Simulation summary

hexagonal ScInS<sub>2</sub>(11-20) surface in P6<sub>3</sub>/mmc, 9.2 Å thin film by PBEsol → valence band maximum below the vacuum level 4.21 eV